Crystal; Symmetry; Theory; Result
TlMgSbI6; P312; r²SCAN+rVV10; "formation energy relative to the convex hull 42 meV per atom; atomisation energy per atom 2.44 eV per atom; density 4.97 g/cm³; formation enthalpy with spin-orbit coupling -0.664 eV per atom"
Zr2Rh2BiAs; Pm; r2SCAN; "dNN(Zr–Rh) 2.57 Å; dNN(Rh–As) 2.61 Å; dNN(Rh–Bi) 2.71 Å"